β-PbO [Pbcm] (-0.8% uniaxial strain along [001]) was studied in HSE06+BSE, where its refractive index n at 589 nm with electron-hole interaction equals 2.843. Experiment gives unstrained PbO (massicot, Pbcm) a refractive index of 2.51 (at 589 nm). Within HSE06+BSE, ZnPbIn2Cl6 [R-3] is found to have a refractive index n at 589 nm with electron-hole interaction of 2.370. wurtzite MgTe (-4.5% [11-20] uniaxial strain, lateral dimensions fixed) was studied in HSE06+BSE, where its refractive index n at 589 nm with electron-hole interaction equals 2.755. Within G0W0+BSE, Al4CO4 [Cmc2_1] (+1% (001) biaxial strain) is found to have a refractive index n at 589 nm with electron-hole interaction of 1.856. Experiment gives unstrained Al4CO4 (orthorhombic) a refractive index of 2.01 (at 589 nm, greatest principal value). SrHOBr [C2/m] was studied in HSE06+BSE, where its refractive index n at 589 nm with electron-hole interaction equals 1.858. beta-TeO2 was studied in HSE06+BSE, where its refractive index n at 589 nm with electron-hole interaction equals 2.362. Experiment gives it a refractive index of 2.18 (tellurite, orthorhombic, at 671 nm). Within HSE06+BSE, tetragonal HfO2 is found to have a refractive index n at 589 nm with electron-hole interaction of 2.251. Experimentally, HfO2 (phase not stated) has a refractive index of 1.95 (infrared). 4H-SiC [P6_3mc] (under +3% shear between [1-100] and [11-20]) was studied in G0W0+BSE, where its refractive index n at 589 nm with electron-hole interaction equals 2.685. When unstrained SiC (4H, P63mc) is measured, the refractive index is 2.64 (at 600 nm).